{"formula": "skutterudite NdRu4Sb12", "xc": "DFT-PBEsol", "near-Fermi-level density of states (DOS, window half-width ≈ 0.4 eV) [states/eV per atom]": 0.819, "spin polarisation in the vicinity of the Fermi level [%]": 32.01, "maximum site-projected spin moment [Bohr magnetons]": 3.163}
{"formula": "Cd2MgSe3", "sg": "#164", "xc": "HSEsol", "computed smallest direct gap [eV]": 1.574}
{"formula": "SbSe2", "sg": "P-3m1", "case": "sheet, 3 layers", "xc": "r2SCAN+D3(BJ)", "mean nearest-neighbour distance [angstrom]": 2.770, "thickness d from the bottommost to the topmost atom [angstrom]": 15.83, "mean layer spacing [angstrom]": 6.252}
{"formula": "MoO6Sn2", "sg": "#136", "xc": "MACE-MPA-0 (machine-learned potential)", "Voigt–Reuss–Hill shear modulus [GPa]": 73.50, "Hill-averaged Young's modulus [GPa]": 194.7, "elastic tensor component C11 [GPa]": 223.6, "elastic tensor component C12 [GPa]": 154.6, "elastic tensor component C13 [GPa]": 149.0, "elastic tensor component C33 [GPa]": 338.5}
{"formula": "wolframite-type indium orthovanadate", "case": "Re atom occupying an In lattice site (Re(In)), 1 in 4", "xc": "rev-vdW-DF2+U", "total spin moment per cell [Bohr magnetons]": 4, "maximum site-projected spin moment [Bohr magnetons]": 1.373}
{"formula": "Al3La2Pt4Sn", "sg": "#115", "xc": "LAK", "remark": "doubtful: it includes the strain energy of another functional's geometry", "formation energy [eV/atom]": -1.2}
{"formula": "B8 aluminium arsenide", "xc": "DFT-r2SCAN", "near-Fermi-level density of states (DOS, window half-width ≈ 0.4 eV) [states/eV per atom]": 0.185}
{"formula": "(100) FHoS surface", "sg": "#129", "case": "3.7 Å film", "xc": "EV93", "ionization energy [eV]": 5.9}
{"formula": "(10-10) Pb2S3SeSn2 surface", "sg": "#166", "case": "4.8 Å film", "xc": "DFT-r2SCAN", "conduction band minimum below the vacuum level [eV]": 4.0}
{"formula": "(010) Al3CoNi surface", "sg": "#44", "case": "3.6 Å film", "xc": "DFT-PBEsol", "E_surf [J/m^2]": 1.9}
{"formula": "(101) Ag4Ca5Zn surface", "sg": "#123", "case": "7.2 Å film", "xc": "BEEF-vdW", "remark": "doubtful: it includes the strain energy of another functional's geometry", "E_surf [J/m^2]": 0.7}
{"formula": "(100) dititanium carbide surface", "sg": "#62", "case": "9.9 Å film", "xc": "r2SCAN+D3(BJ)-ATM", "near-Fermi-level density of states (DOS, window half-width ≈ 0.2 eV) [states/eV per atom]": 0.856}
{"formula": "Ga2SeTe", "sg": "#12", "case": "two-dimensional (2D) nanosheet, 2 layers", "xc": "r2SCAN+rVV10", "conduction band minimum below the vacuum level [eV]": 4.0}
{"formula": "CaLaAuSn", "sg": "F-43m", "case": "Sb substituting for Sn, 1 in 8", "xc": "PBEsol+D3", "remark": "doubtful", "total spin moment per cell [Bohr magnetons]": 0.002, "maximum site-projected spin moment [Bohr magnetons]": 0.000}
{"formula": "(11-20) GaO3Si surface", "sg": "#162", "case": "9.4 Å film", "xc": "LAK", "ionization energy [eV]": 7.7}
{"formula": "Co4PdPt3", "sg": "#123", "xc": "TM", "near-Fermi-level density of states (DOS, window half-width ≈ 0.4 eV) [states/eV per atom]": 0.987, "spin polarisation in the vicinity of the Fermi level [%]": -60.94, "maximum site-projected spin moment [Bohr magnetons]": 1.977}
{"formula": "S4Te2VZr2", "case": "Cl atom occupying a Te lattice site (Cl(Te)) (next to 2 V and 1 Zr) in a sheet, 1 in 6", "xc": "PET-OMat-S (machine-learned potential)", "substitution energy E_sub [eV]": -1.8}
{"formula": "La6SiP2S3", "sg": "C2/m", "case": "neutral Si interstitial, 36-atom cell, from the pure elements", "xc": "PET-OMAD-S (machine-learned potential)", "E_f [eV]": 0.3}
{"formula": "CsIn2KO2", "sg": "#1", "xc": "DFT-r2SCAN", "computed E_g [eV]": 1.0}
{"formula": "gallium(II) telluride", "sg": "#166", "case": "two-dimensional (2D) nanosheet, 3 layers", "xc": "DFT (LDA)", "ionization energy [eV]": 5.0, "measured": "GaTe (C2/m): ionisation energy 4.95 eV"}
{"formula": "Al5AsSb4", "sg": "#82", "case": "neutral Al-on-Sb antisite defect (AlSb), 40-atom cell, from the pure elements", "xc": "DFT-r2SCAN", "remark": "doubtful", "E_f [eV]": 2.9}
{"formula": "TaRh3", "sg": "P63/mmc", "case": "(0001) surface, 13.3 Å film", "xc": "PET-OMat-S (machine-learned potential)", "E_surf [J/m^2]": 2.2}
{"formula": "Co2Ge2Y", "sg": "#139", "xc": "DFT-PBEsol", "near-Fermi-level density of states (DOS, window half-width ≈ 0.2 eV) [states/eV per atom]": 0.650}
{"formula": "O1-NiO2", "sg": "P-3m1", "case": "Cd substituting for Ni, 11.1% Cd", "xc": "rVV10", "remark": "doubtful: the moment doesn't fit the electron count, so bands are partly filled on this k-mesh", "total spin moment per cell [Bohr magnetons]": 0.625, "maximum site-projected spin moment [Bohr magnetons]": 0.085}